Benchmark for antifluorite Mg2C

Density
- calculated, HSE: 2.54 g/cm³
- calculated, r²SCAN: 2.53 g/cm³
- calculated, GGA-PBEsol: 2.526 g/cm³
- calculated, r²SCAN+rVV10: 2.54 g/cm³
- calculated, r²SCANh: 2.54 g/cm³
- measured: 2.503 g/cm³ (cubic)

Bulk modulus
- calculated, r²SCAN+rVV10: 100 GPa
- calculated, HSE: 99.89 GPa
- calculated, PET-MAD-S 1.6 (machine-learned potential): 91.17 GPa
- calculated, SG4: 96.25 GPa
- calculated, DFT-LDA: 102.7 GPa
- calculated, AFQMC: 94.95 GPa
- calculated, optB86b-vdW: 94.8 GPa
- calculated, PET-OMAD-S (machine-learned potential): 95.85 GPa
- calculated, GGA-PBEsol: 95 GPa
- calculated, SevenNet-l3i5 (machine-learned potential): 105.2 GPa
- calculated, PBEsol+D3: 100.3 GPa
- calculated, r²SCAN: 98 GPa
- calculated, vdW-DF-cx: 87.81 GPa
- calculated, WC: 94.56 GPa
- measured: 87 GPa (cubic)